DFT results

V_O near the a-SiO2/a-InGaZnO4 interface, 1.2 Å into the amorphous InGaZnO4 from interface 2, total charge +2, reaction: H in the O vacancy + H on a nearby anion → the vacancy + H2
functional: r²SCAN
remark: one path at one site in one model; the bonds that change differ from those named; may include a change elsewhere in the stack; not checked against measurements
reverse barrier: 0.85 eV

gas-phase reaction WCl5 + Si(NH2)(OSiH3)3 → W(NH2)Cl4 + SiCl(OSiH3)3, second reactant: a molecular model of an amino group on oxide; surface modeled: silicon oxynitride
functional: PBE0-D3(BJ)//ωB97X-D3(BJ)
remark: not checked against measurements; strong spin-orbit coupling is left out
activation enthalpy at 298 K (from separated reactants, doublet path): -6.8 kJ/mol

gadolinium-doped ZrO2 in the polar Pca2_1 phase, Gd on 6.25% of cation sites with compensating V_O on 1.56% of O sites, on a (111) polar-phase template at -1% epitaxial strain, in its own energetically favored orientation, one Zr30Gd2O63 quasirandom configuration
functional: r2SCAN+rVV10
remark: not checked against measurements
shortest edge of the pseudocubic cell: 5.078 Å
middle edge of the pseudocubic cell: 5.116 Å
longest edge of the pseudocubic cell: 5.251 Å

the aqueous cleavage of the Si-O bond of Si(CH3)3-OSi(OH)3 (a cluster model of a silylated oxide or low-k film) by H2PO4⁻, 3 further explicit waters, etchant at 1 mol/L, direct path with no adduct
functional: ωB97M-V/SMD//B3LYP-D4
remark: this method missed its lab check
gas-phase electronic part of the Gibbs energy barrier at 25 °C: -41.0 kJ/mol
continuum solvation part of the Gibbs energy barrier at 25 °C: 91.4 kJ/mol
zero-point part of the Gibbs energy barrier at 25 °C: 7.3 kJ/mol
thermal enthalpy part of the Gibbs energy barrier at 25 °C: -0.5 kJ/mol
entropic (-TΔS) part of the Gibbs energy barrier at 25 °C: 56.5 kJ/mol

NO* + * → N* + O* on Si-terminated NiSi2(111), with * a surface site
functional: harmonic transition-state theory on optB88-vdW//rev-vdW-DF2
remark: the same calculation in rev-vdW-DF2 missed its lab check on barriers
log10 of the backward rate constant in s⁻¹ (300 °C, per site at unit coverages): -2.3

gaseous MoCl3Br2, name: dibromotrichloromolybdenum
functional: PBE0-D3(BJ)//ωB97X-D3(BJ)
remark: not checked against measurements
vertical ionization energy: 9.04 eV
vertical electron affinity: 3.64 eV
adiabatic electron affinity: 4.16 eV
anion vertical detachment energy: 4.23 eV

dissociative electron capture by gaseous CHFBr2 to give CFBr2 + H⁻
functional: B2GP-PLYP-D3(BJ)//ωB97X-D3(BJ)
remark: not checked against measurements
thermochemical threshold energy at 0 K: 3.51 eV

aniline adsorbed on hydroxylated hexagonal La2O3(0001), with 10.0 OH per nm², coverage 0.83 per nm², intact
functional: r2SCAN+rVV10
remark: not checked against measurements; one of several forms of this termination; the surface is metastable, as it has a lower form; a bond of the surface opens
adsorption energy (negative if bound): -1.11 eV

a shorted capacitor of wurtzite Al0.67Sc0.33N (0001) between N-ended VN(111) electrodes, 8 cation planes thick, ordered alloy with zigzag chains of the rarer cation, rock-salt VN strained to fit the film, abrupt single-domain model, at the interface that the polarization points toward
functional: r2SCAN+rVV10
remark: not checked against measurements; an electrode reconstructed
areal density of contacts from the film's Al to the electrode's N: 3.6 per nm²
shortest length of contacts from the film's Al to the electrode's N: 1.95 Å
mean length of contacts from the film's Al to the electrode's N: 1.95 Å
areal density of contacts from the film's Sc to the electrode's N: 10.9 per nm²
shortest length of contacts from the film's Sc to the electrode's N: 2.34 Å
mean length of contacts from the film's Sc to the electrode's N: 2.35 Å

gas-phase ion-pair formation e⁻ + Mo(PMe3)2 → Mo(PMe3)⁻ + PMe3⁺ + e⁻
functional: B2GP-PLYP-D3(BJ)//ωB97X-D3(BJ)
remark: not checked against measurements; spin-contaminated; an electronic state is unsure
thermochemical threshold energy at 0 K: 8.90 eV

Si28B6P4O75 model of BPSG with three B and two P for every 14 Si, one NH3 molecule, at the bottleneck of one simulation cell, in a ring of 8 Si, 1 B, 2 P and 11 O atoms, centered 2.25 Å from the nearest atom of the unperturbed glass, shortest contact H–O 2.10 Å
functional: r2SCAN+rVV10
remark: the glass is a bond-switching model; the barrier is only a lower bound for its path; a lower path may be missing
length of the hop over the barrier: 2.2 Å
largest net move of an atom of the glass in the hop over the barrier: 0.3 Å
barrier of that single hop from its shallower side (at coarser settings): 0.22 eV
barrier of that single hop from its deeper side (at coarser settings): 0.59 eV

trigonal Ta2N [P-31m, No. 162], vacancy-assisted silver migration, occupying the Ta lattice site, associated with a missing Ta atom
functional: HSE06 on r2SCAN geometries
remark: not checked against measurements; a hybrid on so coarse a k-mesh is unreliable in a metal; activation energies built on it missed their lab check
migration barrier (within the (001) plane): 4.25 eV